Q: What does rev-vdW-DF2//r2SCAN+rVV10 give for the etch step CF4(g) → CF3 (on 1 C) + F (on 1 C) (CF4 breaking its C-F bond) on bare diamond(100), with symmetric dimers (2×1) (1.01 nm² cell) (remark: not checked against measurements; its electronic state is in doubt; r2SCAN+rVV10's magnetism here may be an artefact)?
A: The adsorption energy E_ads before reaction (negative = exothermic) is -0.19 eV and the reaction energy ΔEr (product relative to isolated reactants) is -1.71 eV.

Q: What does DD-r2SCAN give for Cu_Ti in tetragonal TiSrO3 (I4/mcm) (M_tot = 2 μ_B at q = -1, M_tot = 1 μ_B at q = -2) (remark: depends on the cell's size; may include a distortion of the host itself; such barriers missed their lab check, and real ones can be far lower)?
A: The Eb (Marcus), electron capture, q = -1 is 0.33 eV, the height of the crossing point above the initial-state minimum in the configuration coordinate diagram, hole capture at q = -2 is 0.13 eV and the Marcus activation energy for hole capture by the defect in charge state -2 is 0.10 eV.

Task: estimate the transition-state theory with Eckart tunneling on PW6B95-D3(BJ)//ωB97X-D3(BJ) result for Ga(C2H5)3 + CH3C(O)OH → Ga(CH3C(O)O)(C2H5)2 + C2H6 (protonolysis, gas phase) (remark: the same calculation in ωB97M-V missed its lab check on rates; overstated, as the saddle lies below the reactants).
Answer: base-10 logarithm of the limiting high-pressure rate constant k∞ in cm³ molecule⁻¹ s⁻¹ at 100 °C -11.5, base-10 logarithm of the limiting high-pressure rate constant k∞ in cm³ molecule⁻¹ s⁻¹ at 200 °C -12.3, base-10 logarithm of the limiting high-pressure rate constant k∞ in cm³ molecule⁻¹ s⁻¹ at 300 °C -12.8 and base-10 logarithm of the limiting high-pressure rate constant k∞ in cm³ molecule⁻¹ s⁻¹ at 400 °C -13.2

Q: What does DD-r2SCAN give for the W_Hf–H_i complex in ZrHfO4 (Pc) (overall spin moment 1 μB when the defect charge is +2, 2 μB when it is +1, metastable arrangement when it is +1) (remark: the pair isn't bound at some charges; such values missed their lab check)?
A: The emission FWHM at 0 K for electron capture in charge state +2 is 0.56 eV.

Task: estimate the r2SCAN+rVV10//rev-vdW-DF2 result for the decomposition of WCl5* to WCl4* + Cl* over silicon-terminated tetragonal WSi2(112) with preadsorbed tungsten (18.5 atoms/nm²) (surface cell area 1.24 nm²) (remark: the same calculation in rev-vdW-DF2 missed its lab check on clean surfaces' barriers; an adsorbed state may be short-lived; it may split as it lands; the layer is metastable; the saddle is mainly another motion than the bond's breaking; further bonds break past the saddle).
Answer: Ea from the adsorbed reactant 0.07 eV

Task: estimate the rev-vdW-DF2 on r2SCAN+rVV10 geometries result for one S atom on free-standing monolayer h-BN with a single B vacancy (remark: barely checked against measurements).
Answer: adsorption energy E_ads at the most favourable site (referenced to the free atom, positive means bound) 6.78 eV and ΔE vs a pristine-sheet adatom (deepest site) -5.80 eV

Task: estimate the PBEsol on r2SCAN geometries result for Pt interstitial migration in Mo3Si (Pm-3n) (remark: not checked against measurements; a lower, disordered structure isn't counted).
Answer: 3D migration barrier 1.45 eV and formation energy of the highest transition state for Pt migration, referenced to bulk Pt 7.20 eV

Task: estimate the DD-PBE0 on HSE06 geometries result for the P_In–Si_In complex in InP (charge +2, spin 1/2, about Cs symmetry, nucleus: P with 1 Si at 2.29 Å and 3 In at 2.62 Å, 3.78 Å from the atom with the most spin) (remark: the isotropic part lacks core polarization).
Answer: isotropic component of the phosphorus-31 hyperfine tensor 63.8 MHz and ³¹P dipolar HFC A_dip (A∥ = A_iso + 2A_dip) 9.76 MHz